First-principles data

r²SCAN+rVV10 gives the band of the bend of CH bonded to two C and Pt (mixed with the C-C stretch of CH bonded to two C and Pt; the 5th highest in wavenumber of 7 such; one mode per cell) at the reacting site after the step Pt(MeCp)Me3 → Pt(MeCp)Me2* + Me* on Ru(0001), with a quarter layer of O in hcp hollows (2×2) (1.0 nm² cell) (remark: not checked against measurements; the product may have lower forms) an out-of-plane IR intensity per cell of 0.0 km/mol.
LAK on r²SCAN geometries predicts that a Zn atom (bonded to 4 O; 2.54 Å from the defect) at interstitial H (charge +1; as a hydroxyl; nearest metals Ga at 2.4 Å, Zn at 2.5 Å, Ga at 2.7 Å, Zn at 2.8 Å and In at 2.9 Å) in amorphous oxide with a metal composition of In:Ga:Zn = 1:1:2 (remark: such values missed their lab check; a learned potential made the glass) has a ⁶⁷Zn NMR quadrupolar coupling parameter C_Q of 19.2 MHz.
LAK ΔSCF on r²SCAN geometries gives an In atom (neighbours O at 2.02, 2.05, 2.09 and 2.12 Å; nearest metal Zn at 3.06 Å; 2.63 Å from the defect) at an O vacancy (charge +2; the missing O was bonded to 1 In, 1 Ga and 2 Zn; nearest metals Zn at 2.6 Å, In at 2.6 Å, Ga at 2.7 Å, Zn at 2.8 Å and Ga at 3.2 Å) in amorphous oxide with a metal composition of In:Ga:Zn = 1:1:4 (remark: not checked against measurements; a learned potential made the glass; without the cell's charged background, about 0.2 eV higher per unit of positive charge) a ΔBE(In 3d) relative to the In mean in the defect-free film of 0.58 eV.
rev-vdW-DF2 gives SiH3Cl/CoSi2(111) (Si-terminated) with 3.4 EtCp/nm² preadsorbed (1.49 nm² cell) (remark: the layer has a lower arrangement that the search missed) a net Bader charge of the adsorbate of -0.02 e, a Δφ on adsorption of 0.36 eV and a wavenumber of the stiffest harmonic adsorbate mode of 2224 cm-1.
LAK on r²SCAN geometries gives a Ga atom (bonded to 4 O at 1.80 to 1.90 Å) (the lower in coupling of 2 such) in amorphous Ga-Zn oxide (Ga:Zn = 5:1) (defect-free, quenched sample 3) (remark: such values missed their lab check; a learned potential made the glass) a NQCC C_Q for Ga-71 of -15.4 MHz.
LAK on r²SCAN geometries predicts that an In atom (bonded to 6 O; 3.66 Å from the defect) at interstitial H (charge -1; as H on metal; nearest metals In at 1.7 Å, In at 3.1 Å, In at 3.1 Å, In at 3.2 Å and In at 3.5 Å) in a-In2O3 (remark: such values missed their lab check, which had only other elements; a learned potential made the glass; usually not the lowest form at this charge; includes a lasting rearrangement of the glass) has a ¹¹⁵In nuclear quadrupole coupling constant (C_Q) of 172 MHz.
LAK on r²SCAN geometries predicts that Zn2SnO4 (P4122) with Al/(Al+Zn) = 3.12% (7.7×10²⁰ cm⁻³) (periodic array of neutral dopants, site beside 6 O, at the undoped r2SCAN lattice, no spin-orbit coupling) (remark: the same calculation in HSE06 missed its lab check) has a calculated shift in bandgap energy from the undoped to the doped crystal (host-like band edges) of -0.030 eV.
DFT (r2SCAN) predicts that MgZnO2 (Pmc21) with 6.25% of the O sites occupied by F (2.6×10²¹ cm⁻³) (ordered alloy, periodic array of neutral dopants, site beside 2 Mg and 2 Zn, at the undoped r2SCAN lattice, site symmetry m, no spin-orbit coupling) (remark: the same calculation in HSE06 missed its lab check; another form is close in energy, and other methods may prefer it) has a conductivity effective mass along a for the undoped host with rigid bands filled to the same electron concentration of 0.591 m₀, an electron optical effective mass along b from the rigid bands of the pristine host at equal carrier density of 0.612 m₀ and a c-axis electron conductivity mass of the pristine host under equivalent rigid-band n-type doping of 0.599 m₀.
HSE06+D3(BJ) gives a near-interface hydrogen interstitial in a-SiO2/ML-MoS2 (0.4 Å into the monolayer MoS2 from interface 2, bonded to 1 O at charge +1, bonded to 1 S at charge -1) (remark: one site in one model; a metastable level; this method missed its lab check; includes rebonding) an optical charge transition level from 0 to +1 with respect to the VBM of single-layer MoS2, positive upward of 0.73 eV, a reorganization energy in the final charge state, q = 0 → +1 of 1.34 eV and a configuration coordinate displacement ΔQ for the +1/0 transition of 3.6 amu^½ Å.
r²SCAN+rVV10 predicts that an anatase TiO2 supercell of 12 formula units with 4 Zn and 8 Sb substituting for Ti (lowest arrangement found, stress-free, space group Cm, the ideal anatase cell's axes a ≤ b) (remark: this method missed its lab check) has a frequency of the soft mode polarized along a of 268 cm-1, a b-axis soft-mode frequency of 243 cm-1, a soft-mode wavenumber along c of 270 cm-1, a soft-mode dielectric strength normalised to the sum over all polar phonons (E ∥ a) of 0.28, a soft-mode share of the b-axis lattice permittivity of 0.11 and a c-axis soft-mode contribution normalized to the c-axis ionic dielectric constant of 0.12.
hybrid DFT (HSE06) predicts that an O vacancy near the interface of amorphous ZrO2 on amorphous SiO2 (0.6 Å into the amorphous ZrO2 from interface 2, at a site bonded to 1 Si + 2 Zr) (remark: one site in one model; the glass itself may hold the carrier; the defect moves or rebonds away from this site; includes a wider rearrangement of the stack; a lower structure may be missing; this method missed its lab check) has a (+2/0) charge transition level above the VBM of amorphous ZrO2 of 4.37 eV, a conduction band minimum of amorphous ZrO2 minus the (+2/0) charge transition level of 0.70 eV, a (+2/0) charge transition level above the VBM of amorphous SiO2 of 4.84 eV and a conduction band minimum of amorphous SiO2 minus the (+2/0) charge transition level of 2.64 eV.
r²SCAN+rVV10 gives a surface N atom (bonded to 4 Si; 1.9 Å below the adsorbate-free surface's top heavy atom) beside intact adsorbed aniline on bare β-Si3N4(10-10) (coverage 0.76 per nm²) (remark: at best metastable, as a reacted form is lower; a bond of the surface opens) a d_min(N–Si) of 1.85 Å and a longest N-Si bond distance of 2.06 Å.
hybrid DFT (HSE06) predicts that a substitutional P dopant neighboring a substitutional Al dopant in Ge (at the measured lattice, charge 0, C3v symmetry, local vibrational mode: the 3rd highest of 3, 2-fold degenerate) has an ω_harm (64-site cell, 1 k-point) of 346 cm-1.
DD-PBE0 on HSE06 geometries predicts that substitutional Ti on the Hf site in hafnon (HfSiO4) (charge -2, spin 1, about Cs symmetry, nucleus: Ti with 8 O at 2.12 to 2.71 Å, part of the defect and with the most spin) has a site spin magnetisation (Voronoi-cell integration) of 1.747 electrons.
PBEsol at r²SCAN's lattice gives H in an interstitial position neighboring a vacant In site in CuAu-I ordered InGaAs2 in P-4m2, No. 115 (In and Ga in alternate (001) planes (the real alloy is mostly random), charge -2, Cs symmetry, local vibrational mode: the highest of 3, mainly a stretch of As-H) an ω_harm (64-site cell, 1 k-point) of 2020 cm-1.
DD-PBE0 on HSE06 geometries predicts that substitutional Y on the Hf site neighboring substitutional Ta on the Hf site in monoclinic HfO2 in P21/c, No. 14 (charge -1, spin 1/2, about C1 symmetry, nucleus: Ta with 7 O at 2.00 to 2.24 Å, part of the defect and with the most spin) (remark: transition-metal guests' couplings missed their lab check; much of the isotropic part may be the PAW potential's error; the PAW potential made test molecules' isotropic parts too large; the orbital term is left out, and may be large; the isotropic part lacks core polarization) has an isotropic hyperfine coupling constant of ¹⁸¹Ta of -537 MHz.
RPBE on rescaled r²SCAN geometries gives cleavage along a (100) plane doped with Ni at Ti sites in TiN in Fm-3m, No. 225 (2.79 Ni per nm² or 1 per 4 primitive cells of the plane, neutral cell, cut between atomic planes 2.12 Å apart, with Ti and N outermost on both sides) (remark: not checked against measurements) a change in work of separation per Ni solute atom vs. the undoped crystal, without surface relaxation of -0.15 eV, a critical stress σ_c for rigid cleavage, estimated at the r²SCAN peak-stress opening of 25.4 GPa and a relative change in maximum cleavage stress with respect to the pristine crystal, estimated at the separation where the r²SCAN traction peaks of -5.5 %.
PBEsol ΔSCF on r²SCAN+rVV10 geometries gives a surface Zr atom (bonded to 6 O, and to O and C of the adsorbate; 0.9 Å below the adsorbate-free surface's top heavy atom) beside intact adsorbed CO2 on bare, unpassivated (-111) surface of the monoclinic polymorph of ZrO2 (coverage 0.75 per nm²) (remark: its lab check passed, but had no case like this; less sure for a transition metal in a compound) a XPS chemical shift of Zr 3d5/2 from the substrate component of 0.22 eV.
RPBE//rev-vdW-DF2 predicts that the bond-breaking step N2H4* → NH2NH* + hydrogen adatom on molybdenum (321) with a preadsorbed C6H6 density of 1.2 nm⁻² (1.67 nm² cell) has an E_TS − E_IS, with the adsorbed reactant as initial state of 0.60 eV and a reverse E_a relative to isolated adsorbed products of 1.74 eV.
binary-encounter-Bethe (BEB) theory on G0W0 levels//ωB97X-D3(BJ) gives gaseous LaH(tBu)2 (name: bis(tert-butyl)hydridolanthanum) (remark: not checked against measurements) an electron-impact total ionization cross section (TICS) at 8 eV of 0.482 Å², an electron-impact total ionization cross section (TICS) at 10 eV of 2.30 Å², an electron-impact total ionization cross section (TICS) at 12 eV of 4.02 Å², an electron-impact total ionization cross section (TICS) at 15 eV of 7.60 Å², an electron-impact total ionization cross section (TICS) at 20 eV of 14.7 Å² and an electron-impact total ionization cross section (TICS) at 30 eV of 24.2 Å².
PBEsol on r²SCAN geometries predicts that zinc interstitial in amorphous HfO2 (Fermi level at mid-gap) (remark: not checked against measurements; a learned potential made the glass) has an energetically favored charge state of 2 e.
DFT (r2SCAN) gives Ag on Al's site in wurtzite AlN in P63mc (net spin 2 μB at charge 0 and 1 μB at charge -1) (remark: from an extrapolated curve; such barriers missed their lab check, and real ones can be far lower) a classical barrier for hole capture at charge state -1 (configuration-coordinate diagram) of 0.46 eV.
DD-PBE0 on HSE06 geometries gives a vacancy of P next to interstitial H in zinc-blende GaP in F-43m (charge -1, spin 1/2, about Cs symmetry, nucleus: P with 4 Ga at 2.35 to 2.39 Å, 2.39 Å from the atom with the most spin, mean of 2 alike) (remark: the isotropic part lacks core polarization) a ³¹P isotropic hyperfine interaction a_iso of 100 MHz and a ³¹P dipolar HFC A_dip (A∥ = A_iso + 2A_dip) of 14.5 MHz.
B3LYP-D4/C-PCM predicts that the second transition state in the aqueous cleavage of the Ga-O bond of Ga(OH)2(H2O)-OSi(OH)3 (a cluster model of a silicate of Ga) by HF with H3O⁺ (3 further explicit waters, etchant at 1 mol/L, its parts already together, a path on which the metal first binds the new group; at this point: H transfer) has an imaginary-mode frequency ν_i (magnitude) of 585 cm-1.
LAK on r²SCAN geometries predicts that an O atom (bonded to 2 In and 2 Zn; 3.81 Å from the defect) at an O vacancy (charge +2; the missing O was bonded to 2 In, 1 Ga and 1 Zn; nearest metals In at 2.4 Å, In at 2.5 Å, Ga at 2.6 Å, Zn at 2.9 Å and Zn at 3.0 Å) in amorphous oxide with a metal composition of In:Ga:Zn = 3:2:1 (remark: such values missed their lab check; a learned potential made the glass) has a ¹⁷O C_Q of 2.19 MHz.
hybrid DFT (HSE06) predicts that H_i near SiO2/4H-SiC on the polar (0001) and (0001̄) faces (model 3) (2.0 Å into the amorphous SiO2 from interface 2, the C face, (000-1), of 4H-SiC against SiO2, bonded to 1 C at charge +1, bonded to 1 C at charge -1) (remark: one site in one model; its rebonding leaves an atom further out short of a bond; the H stays a proton, with its electrons on the stack's own atoms; this method missed its lab check) has an isotropic C-13 hyperfine coupling of the atom with the most spin at charge state 0 of 101.5 MHz.
HSE06 on r²SCAN geometries predicts that the recoil ejection of O from the surface of bare anatase TiO2(101) (kick 25° from the outward normal at a random open azimuth to the O atom, which has 2 O-Ti bonds to the surface and is outermost, 1.16 nm² cell at 0 K) (remark: not checked against measurements) has an energy to remove a neutral O atom to infinity without relaxation of 8.02 eV.
harmonic transition-state theory on r²SCAN+rVV10//rev-vdW-DF2 gives H2* + F* → HF* + H* on RuAl (110), mixed Al–Ru terminated surface (remark: the same calculation in rev-vdW-DF2 missed its lab check on barriers; DFT didn't follow the whole path; the saddle is mainly another motion than the bond's breaking; the slab's lower magnetic state isn't used) a base-10 logarithm of the per-site forward rate constant in s⁻¹ at 200 °C and unit coverages of 0.4, a base-10 logarithm of the per-site forward rate constant in s⁻¹ at 300 °C and unit coverages of 2.6, a base-10 logarithm of the per-site forward rate constant in s⁻¹ at 400 °C and unit coverages of 4.2 and a log10 of the reverse rate coefficient in s⁻¹ per surface site at 300 °C, for unit coverages of the reacting species of 8.6.
B2GP-PLYP-D3(BJ)//ωB97X-D3(BJ) gives the gas-phase dissociative ionization e⁻ + Cu(nacnac)(CNMe) → Cu(nacnac)⁺ + CNMe + 2 e⁻ (CNMe: methyl isocyanide, nacnac: N,N'-dimethyl-2,4-pentanediiminato) (remark: not checked against measurements; spin-contaminated) a 0 K thermochemical limit for the reaction of 8.48 eV.
DFT (r2SCAN) gives S on O's site in alpha-Al2O3 in R-3c (charge 0, C2 symmetry, atom: the defect's S, with 4 Al as neighbours) an on-site force constant along the stiffest axis (all other atoms fixed) of 41.0 eV/Å², a middle eigenvalue of the on-site force-constant matrix with all other atoms held fixed of 30.0 eV/Å² and an on-site force constant along the softest direction (all other atoms fixed) of 13.2 eV/Å².
rev-vdW-DF2 predicts that a bilayer of α-In2Se3-type Al2Se3 (fourfold side down) midway between AbBcA BaAcB and AbBcA CbBaC stacking (sites lettered from the bottom, anions in capitals) (remark: not checked against measurements; rough, as the gap is nearly or fully closed; sensitive to the choice of valence shells) has an E − E(AbBcA BaAcB) of 15.75 meV per unit cell and an interlayer distance between facing atomic planes of 3.369 Å.
DD-PBE0 on HSE06 geometries gives substitutional Y on the Zr site neighboring substitutional W on the Hf site in HfZrO4 in Pc, No. 7 (polar orthorhombic phase, Hf and Zr in alternate (001) planes, charge -1, spin 1, about C1 symmetry, nucleus: Hf with 7 O at 2.03 to 2.26 Å, 3.48 Å from the atom with the most spin) (remark: hardly checked against measurements for such a metal; the isotropic part lacks core polarization) an isotropic component of the ¹⁷⁷Hf hyperfine tensor of 5.86 MHz and a dipolar ¹⁷⁷Hf hyperfine coupling constant T (A∥ = a_iso + 2T) of 0.27 MHz.